{"formula": "the gas-phase dissociative ionization e⁻ + WF6(SMe2) → WF5(SMe2) + F⁺ + 2 e⁻", "xc": "PBE0-D3(BJ)//ωB97X-D3(BJ)", "remark": "not checked against measurements", "thermochemical threshold energy at 0 K [eV]": 21.26}
{"formula": "the gas-phase ion-pair formation e⁻ + SiCl3(OH) → SiCl2(OH)⁺ + Cl⁻ + e⁻", "xc": "B2GP-PLYP-D3(BJ)//ωB97X-D3(BJ)", "remark": "not checked against measurements", "thermochemical threshold energy at 0 K [eV]": 8.69}
{"formula": "gas-phase dissociative electron attachment e⁻ + Zr(allyl)Cl3 → Zr(allyl)Cl2⁻ + Cl", "xc": "r2SCAN-D4//ωB97X-D3(BJ)", "remark": "not checked against measurements", "thermochemical threshold energy at 0 K [eV]": 3.23}
{"formula": "process e⁻ + RuH(PF₃)₂ → RuH(PF₃)⁻ + PF₃ (DEA, gas phase)", "xc": "ωB97M-V//ωB97X-D3(BJ)", "remark": "not checked against measurements; far from the other functionals", "thermochemical threshold energy at 0 K [eV]": 0.17}
{"formula": "gas-phase dissociative ionization e⁻ + GaCl2(NMe2) → GaCl2 + NMe2⁺ + 2 e⁻", "xc": "ωB97M-V//ωB97X-D3(BJ)", "remark": "not checked against measurements; a ground state's spin is unsure; the ion is taken intact, though it has a lower isomer", "thermochemical threshold energy at 0 K [eV]": 11.95}
{"formula": "gas-phase ion-pair formation e⁻ + BMe2(SiCl3) → BMe2⁺ + SiCl3⁻ + e⁻", "xc": "PBE0-D3(BJ)//ωB97X-D3(BJ)", "remark": "not checked against measurements", "thermochemical threshold energy at 0 K [eV]": 6.98}
{"formula": "In(SiCl₃)Cl + Cl⁻ channel of DEA to gaseous In(SiCl₃)Cl₂", "xc": "r2SCAN-D4//ωB97X-D3(BJ)", "remark": "not checked against measurements", "thermochemical threshold energy at 0 K [eV]": 0.17}
{"formula": "gas-phase dissociative ionization e⁻ + PhCOOH → C7H5O2 (SMILES [O]C(=O)c1ccccc1) + H⁺ + 2 e⁻", "case": "parent molecule: benzoic acid", "xc": "r2SCAN-D4//ωB97X-D3(BJ)", "thermochemical threshold energy at 0 K [eV]": 17.86}
{"formula": "gas-phase dissociative electron attachment e⁻ + V(NEtMe) → V + NEtMe⁻", "xc": "ωB97M-V//ωB97X-D3(BJ)", "remark": "not checked against measurements; a ground state's spin is unsure", "thermochemical threshold energy at 0 K [eV]": 2.18}
{"formula": "the gas-phase dissociative electron attachment e⁻ + ScH(OMe)2 → ScH(OMe)⁻ + OCH3", "xc": "ωB97M-V//ωB97X-D3(BJ)", "remark": "not checked against measurements", "thermochemical threshold energy at 0 K [eV]": 4.38}
{"formula": "the gas-phase dissociative ionization e⁻ + SiHI2 → SiHI⁺ + I + 2 e⁻", "xc": "B2GP-PLYP-D3(BJ)//ωB97X-D3(BJ)", "remark": "not checked against measurements", "thermochemical threshold energy at 0 K [eV]": 10.61}
{"formula": "gas-phase dipolar dissociation e⁻ + C₆F₁₂O → CF₃CFC(O)CF₂CF₃⁻ + CF₃⁺ + e⁻", "case": "parent molecule: perfluoro(2-methyl-3-pentanone)", "xc": "B2GP-PLYP-D3(BJ)//ωB97X-D3(BJ)", "remark": "not checked against measurements", "thermochemical threshold energy at 0 K [eV]": 8.99}